CO2 (P42/mnm) by DFT (LDA) (remark: doubtful: it includes the strain energy of another functional's geometry) → energy per atom referenced to the Pnma structure -6.68 meV per atom
CsCl-type IrGa (Pm$\bar{3}$m) by DFT-r2SCAN → energy per atom referenced to the Pnma structure -93.94 meV per atom